DFT results

With HSE06, we obtain for tetragonal Sc3Mn2Pd (P4/mmm) a lowest zone-center optical phonon frequency (negative if imaginary) of 92.23 cm^-1.
With rVV10, we obtain for TiSe2 (P63mc) (-1.6% biaxial strain in the (0001) plane) a lowest zone-center optical phonon frequency (negative if imaginary) of 20.81 cm^-1.
Calculations on fluorite-type PtSn2 (+1.2% (110) biaxial strain) with PET-OMAD-S (machine-learned potential) yield a lowest zone-center optical phonon frequency (negative if imaginary) of 118.7 cm^-1.
Calculations on NaAlS2 (C2/c) with HSE06 yield an average distance between S and its 2 nearest neighbours of 2.260 Å.